Calculated properties

Calculations on MnCo<sub>3</sub>Al<sub>2</sub> in P4/mmm with DFT (r2SCAN) (remark: the magnetic order is undecided) yield a largest site-resolved magnetic moment of 3.16 μB, a magnetization of 0.00 T, a modulus of the electron spin polarization P(E<sub>F</sub>) of 0.00 % and a ferromagnetic stabilization energy relative to the lowest competing magnetic order of -4 meV per magnetic atom.

With r2SCAN+U, we obtain for ScV<sub>2</sub>O<sub>6</sub> in P2<sub>1</sub>/m a largest site-resolved magnetic moment of 0.72 μB, a magnetization of 0.10 T and a ferromagnetic stabilization energy relative to the lowest competing magnetic order of 79 meV per magnetic atom.

With HSE06+D3, we obtain for molybdenum oxide trifluoride in Imm2 a largest site-resolved magnetic moment of 0.40 μB, a magnetization of 0.00 T and a ferromagnetic stabilization energy relative to the lowest competing magnetic order of -16 meV per magnetic atom.

Calculations on La24ScTi7O48 in Cm with hybrid DFT (HSE06) (remark: the magnetic order is undecided) yield a largest site-resolved magnetic moment of 0.62 μB and a magnetization of 0.01 T.

Calculations on Mn<sub>2</sub>Sn<sub>3</sub>O<sub>8</sub> in C2/m with r2SCAN+U yield a largest site-resolved magnetic moment of 4.14 μB, a magnetization of 0.00 T and a ferromagnetic stabilization energy relative to the lowest competing magnetic order of -1 meV per magnetic atom.

Calculations on Sc<sub>2</sub>Co<sub>12</sub>Si<sub>7</sub> in P-6 with DFT (r2SCAN) (remark: the magnetic order is undecided) yield a largest site-resolved magnetic moment of 1.17 μB, a magnetization of 0.00 T, a modulus of the electron spin polarization P(E<sub>F</sub>) of 0.00 % and a ferromagnetic stabilization energy relative to the lowest competing magnetic order of -4 meV per magnetic atom.

With r2SCAN+U, we obtain for ZnW<sub>2</sub>O<sub>6</sub> in Pmn2<sub>1</sub> a largest site-resolved magnetic moment of 0.41 μB, a magnetization of 0.00 T and a ferromagnetic stabilization energy relative to the lowest competing magnetic order of -35 meV per magnetic atom.

Calculations on LaFeTeO6 in P-31c with hybrid DFT (HSE06) yield a largest site-resolved magnetic moment of 4.06 μB, a magnetization of 0.00 T and a ferromagnetic stabilization energy relative to the lowest competing magnetic order of -2 meV per magnetic atom.

With DFT (r2SCAN), we obtain for Fe<sub>3</sub>Ir in P6<sub>3</sub>/mmc a largest site-resolved magnetic moment of 2.92 μB, a magnetization of 0.00 T, a modulus of the electron spin polarization P(E<sub>F</sub>) of 0.00 % and a ferromagnetic stabilization energy relative to the lowest competing magnetic order of -4 meV per magnetic atom.

Calculations on Pu<sub>5</sub>Ru<sub>2</sub>Pt in I4/mcm with DFT (r2SCAN) yield a largest site-resolved magnetic moment of 4.80 μB, a magnetization of 0.00 T, a modulus of the electron spin polarization P(E<sub>F</sub>) of 0.00 % and a ferromagnetic stabilization energy relative to the lowest competing magnetic order of -18 meV per magnetic atom.

Calculations on EuY in R3m with DFT (r2SCAN) yield a largest site-resolved magnetic moment of 7.36 μB, a magnetization of 0.00 T, a modulus of the electron spin polarization P(E<sub>F</sub>) of 0.00 % and a ferromagnetic stabilization energy relative to the lowest competing magnetic order of -5 meV per magnetic atom.

With DFT (r2SCAN), we obtain for CrNbI6 in R3 a largest site-resolved magnetic moment of 3.26 μB, a magnetization of 0.19 T and a ferromagnetic stabilization energy relative to the lowest competing magnetic order of 3 meV per magnetic atom.

Calculations on potassium chromite in R-3m with DFT (r2SCAN) yield a largest site-resolved magnetic moment of 2.44 μB, a magnetization of 0.00 T and a ferromagnetic stabilization energy relative to the lowest competing magnetic order of -11 meV per magnetic atom.

With r2SCAN+rVV10, we obtain for Bi<sub>7</sub>TcSb<sub>24</sub>Se<sub>48</sub> in P1 a largest site-resolved magnetic moment of 2.59 μB, a magnetization of 0.00 T and a ferromagnetic stabilization energy relative to the lowest competing magnetic order of -4 meV per magnetic atom.

With DFT (r2SCAN), we obtain for CuSi<sub>35</sub>C<sub>36</sub> in P3m1 a largest site-resolved magnetic moment of 0.55 μB, a magnetization of 0.00 T and a ferromagnetic stabilization energy relative to the lowest competing magnetic order of -106 meV per magnetic atom.

With r2SCAN+U, we obtain for Cu2MgO3 in Pmmn a largest site-resolved magnetic moment of 0.63 μB, a magnetization of 0.00 T and a ferromagnetic stabilization energy relative to the lowest competing magnetic order of -85 meV per magnetic atom. Experiment gives it an ordered moment of 0.32 μB (for Cu, very low temperature).